Simulation summary

clean Ru(0001), W atom (in F3W; bonded to 3 F, and to 2 Ru of the surface) of the adsorbed product of the step WF4* → WF3* + F* (earlier: WF6 dissociates at its bond to F, then the fragment gives F to the face), at a coverage of 0.99/nm² by r2SCAN ΔSCF on r2SCAN+rVV10 geometries (remark: its lab check passed, but had no case like this; its calibration, in a metal, may not carry over; the product may have lower forms; less sure for a transition metal in a compound) -> BE(W 4f7/2) relative to the Fermi edge with single-line experimental calibration 32.55 eV
additional H adatom on Mo(110) already carrying 5.3 H atoms/nm², slab cell with a surface area of 1.12 nm² by rev-vdW-DF2 -> d$_{min}$(H–Mo), adsorbate H to surface Mo 1.95 angstrom
wurtzite-phase AlN (0001) layer between two grounded O-terminated IrO$_2$ (100) contacts, thickness: 8 cation planes, electrodes: IrO$_2$ (rutile) strained to the film, domain state: single by LDA on r2SCAN+rVV10 geometries (remark: the same calculation in HSE06 missed its lab check; an electrode reconstructed; an interface reacted) -> electron injection barrier at the electrode from which the polarization points away 3.11 eV, φ$_{Bn}$ at the interface where P points from the film into the electrode 2.87 eV, hole SBH at the interface on the tail side of the polarization vector 1.20 eV, p-type Schottky barrier with polarisation pointing towards the interface 1.44 eV
am-InGaZnO$_4$, O atom (bonded to 2 In and 1 Ga; 2.82 Å from the defect) at an O vacancy holding one H (charge +1; as H on metal; the missing O was bonded to 2 In, 1 Ga and 1 Zn; nearest metals Ga at 1.7 Å, In at 2.4 Å, Zn at 2.6 Å, In at 2.8 Å and Zn at 3.2 Å) by HSE06 on r2SCAN geometries (remark: such values missed their lab check; a learned potential made the glass) -> C_Q(¹⁷O) 6.12 MHz
dissociative ionization of gaseous RhFCl2 into RhCl2 + F⁺ + 2 e⁻ by electron impact by ωB97M-V//ωB97X-D3(BJ) (remark: not checked against measurements) -> 0 K thermochemical limit for the reaction 20.16 eV
PtSi(011) surface reaction cyclo[C(CH$_3$)CH$_2$CH$_2$CH$_2$CH$_2$]* → cyclo[C(CH$_3$)CH$_2$CH$_2$CH$_2$CH]* + H* (silicon termination, unit cell with b < a < c) by RPBE//rev-vdW-DF2 (remark: not checked against measurements) -> ΔE of reaction with adsorbates at infinite separation -0.32 eV
Σ7 (111) twist grain boundary in diamond-cubic Si by r²SCAN (remark: not checked against measurements; may depend on the cell's size) -> work of decohesion to relaxed, pristine free surfaces 2.52 J/m²
gaseous AlCl2(SMe), name: dichloro(methanethiolato)aluminium by r2SCAN-D4//ωB97X-D3(BJ) (remark: not checked against measurements) -> first vertical ionization energy 9.59 eV, adiabatic ionization energy 9.20 eV, electron affinity (adiabatic) 1.18 eV, E(neutral) − E(anion) at the anion's equilibrium geometry 2.29 eV
β-Si3N4(0001) with 6.0 NH2 and 6.0 NH per nm², band of the bend of NH bonded to two Si (mixed with the Si-N stretch of NH2 bonded to Hf and Si; the 3rd highest in wavenumber of 4 such; one mode per cell) at the reacting site before the step N-HfCl3* + NH3 → N-HfCl2(NH2)* + HCl (earlier: HfCl4 binds at N-H and loses Cl as HCl), 1.5 nm² cell by r2SCAN+rVV10 (remark: less sure, as it couples to atoms that were held) -> band composition (share of the assigned motion) 37 %
intermediate in the aqueous cleavage of the Si-N bond of Si(OH)3-NHSiH3 (a cluster model of silicon nitride) by H2PO4⁻, 3 further explicit waters, etchant at 1 mol/L, associative path; at this point: adduct by ωB97M-V/SMD//B3LYP-D4 -> Wiberg index of the scissile Si–N bond to the leaving group 0.38, IAO-derived charge of the silicon center 1.85 e, leaving N atom charge (IAO) -0.94 e
a-HfO$_2$ (6.7 OH/nm²), bis(ethylcyclopentadienyl)ruthenium adsorbed on a full inhibitor layer of acetylacetone (enol) (bound by Hacac + OH* → C5H7O2* + H2O; 3.3 per nm²), in-plane cell area 1.19 nm² by transition-state theory on r2SCAN+rVV10 (remark: not checked against measurements; crowded by its periodic images; one patch of a glass that a learned potential made; with estimated vibrations) -> Arrhenius parameter E$_a$ of molecular desorption at 250 °C 0.71 eV, log10 of the frequency factor for molecular desorption in s⁻¹ at 250 °C 18.2, 150 °C rate constant for desorption as the intact molecule, as log10(k/s⁻¹) 9.8, 250 °C rate constant for desorption as the intact molecule, as log10(k/s⁻¹) 11.4, 350 °C rate constant for desorption as the intact molecule, as log10(k/s⁻¹) 12.5
gas-phase dissociative electron attachment e⁻ + SnMe3(OAc) → SnMe3 + OAc⁻ by ωB97M-V//ωB97X-D3(BJ) (remark: not checked against measurements) -> 0 K thermochemical limit for the reaction 0.99 eV
Os$_2$Al$_3$ (I4/mmm), Al-rich by 0.2 at.% by PBEsol + transition-state theory with r2SCAN vibrations (remark: the same calculation in r2SCAN missed its lab check on diffusion in compounds; uses lower magnetic states in which it wasn't relaxed; a lower path may exist) -> E$_a$(Os, ⊥ c, 300 °C) for net transport, non-tracer 2.90 eV, base-10 logarithm of the in-plane (basal) diffusion coefficient of Os for net transport rather than tracer motion, in cm²/s, at 100 °C -45.0, base-10 logarithm of the in-plane (basal) diffusion coefficient of Os for net transport rather than tracer motion, in cm²/s, at 300 °C -31.3, base-10 logarithm of the in-plane (basal) diffusion coefficient of Os for net transport rather than tracer motion, in cm²/s, at 400 °C -27.6
α-quartz SiO2 (P3221), B on Si's site, in its lowest form at each charge by DD-r2SCAN (remark: not checked against measurements) -> ε(0/-1) − E$_v$ 3.80 eV, ∂(ε(0/-1) − E$_{VBM}$)/∂P -51 meV/GPa, pressure dependence of the (0/-1) level depth below E$_C$, d(E$_C$ − E$_T$)/dP 180 meV/GPa
dissociation step *CC(O)CHCO → *OCCHCO + *C on the (0001) facet of Co by optB88-vdW//rev-vdW-DF2 (remark: the same calculation in rev-vdW-DF2 missed its lab check) -> transition-state energy relative to the adsorbed reactant 0.62 eV
a-InGaZnO (In:Ga:Zn = 1:3:2), O atom (bonded to 1 In and 2 Ga; 2.86 Å from the defect) at an O vacancy (charge +2; the missing O was bonded to 2 In, 1 Ga and 1 Zn; nearest metals Ga at 2.1 Å, In at 2.3 Å, Zn at 2.5 Å, In at 2.7 Å and Ga at 3.6 Å) by HSE06 on r2SCAN geometries (remark: such values missed their lab check; a learned potential made the glass; includes a lasting rearrangement of the glass) -> C_Q(¹⁷O) 5.00 MHz
electron-attachment-induced cleavage of vapor-phase NbI$_4$ into neutral NbI$_3$ and the atomic iodine anion by PBE0-D3(BJ)//ωB97X-D3(BJ) (remark: not checked against measurements) -> 0 K thermochemical limit for the reaction -0.11 eV
alpha-BeO, H–F defect pair (H$_{i}$–F$_{O}$), ground-state configuration in each charge state by HSE (remark: the pair may not be bound; not checked against measurements) -> formation energy change ΔE$_{form}$ at the VBM for defect charge +2 and a -1.5% hydrostatic change in cell volume 161 meV, formation energy change ΔE$_{form}$ at the VBM for defect charge +2 and a +1.5% hydrostatic change in cell volume -164 meV, change in defect formation energy at -2% biaxial strain in the (001) plane for charge state +2, with the Fermi level at the VBM 327 meV, change in defect formation energy at +2% biaxial strain in the (001) plane for charge state +2, with the Fermi level at the VBM -125 meV, strain-induced shift in formation energy for the lowest-energy defect orientation, uniaxial stress along [100], -1% strain, q = +2, E$_F$ = E$_{VBM}$ 43 meV, strain-induced shift in formation energy for the lowest-energy defect orientation, uniaxial stress along [100], +1% strain, q = +2, E$_F$ = E$_{VBM}$ -33 meV
SiH$_2$F$_2$–MoSi$_2$(110) adsorption system (tetragonal substrate, molybdenum/silicon surface termination) by r2SCAN+rVV10//rev-vdW-DF2 (remark: the same calculation in rev-vdW-DF2 missed its lab check on binding energies) -> harmonic Gibbs free energy of adsorption at 10 Pa and 200 °C -0.26 eV, harmonic Gibbs free energy of adsorption at 10 Pa and 300 °C -0.01 eV, harmonic Gibbs free energy of adsorption at 10 Pa and 400 °C 0.23 eV
Sc/Ta co-substituted Pca2₁ Hf$_{0.5}$Zr$_{0.5}$O$_2$ (Sc on 12.5% of cation sites, Ta on 12.5% of cation sites), fully relaxed at zero stress, one Hf$_{12}$Zr$_{12}$Sc$_4$Ta$_4$O$_{64}$ special quasirandom structure, uniform switching path that exchanges the polar and spacer layers by r2SCAN+rVV10 (remark: not checked against measurements) -> reaction energy of polarization switching, E$_{final}$ − E$_{initial}$, without dopant rearrangement 1.2 meV per formula unit, c-axis spontaneous polarization, half the polarization change on switching 54.3 μC/cm2
zinc blende InAs (F-43m), C on the As site (C$_{As}$), defect charge -1, concentration 1e20 cm⁻³, carrier-phonon scattering not included by HSE06 (partly with r2SCAN force constants) + T-matrix and Boltzmann transport (remark: the same calculation in r2SCAN missed its lab check on dopants that give free carriers) -> ⟨τ$_{ph}$-def⁻¹⟩ at 0.5 THz (mass difference only) 0.016 ns⁻¹, ⟨τ$_{ph}$-def⁻¹⟩ at 1 THz (mass difference only) 0.31 ns⁻¹, ⟨τ$_{ph}$-def⁻¹⟩ at 1.5 THz (mass difference only) 3.1 ns⁻¹, ⟨τ$_{ph}$-def⁻¹⟩ at 2 THz (mass difference only) 10 ns⁻¹
Zn and Nb co-doped wurtzite GaN (8.33% and 4.17% of cation sites, respectively), stress-free, Ga$_{42}$Zn$_4$Nb$_2$N$_{48}$ SQS supercell, one configuration by HSE (remark: not checked against measurements) -> lattice constant a 3.204 angstrom, cell parameter c 5.196 angstrom
Ag-for-Ti substitution in amorphous TiSi, mean across local environments, one per site by RPBE on r2SCAN geometries (remark: not checked against measurements; a learned potential made the glass) -> formation energy of the substitutional atom, bulk Ag and Ti references 1.75 eV
gas-phase ion-pair formation e⁻ + AlMe2(SMe) → AlMe2⁺ + SMe⁻ + e⁻ by ωB97M-V//ωB97X-D3(BJ) (remark: not checked against measurements) -> 0 K thermochemical limit for the reaction 8.20 eV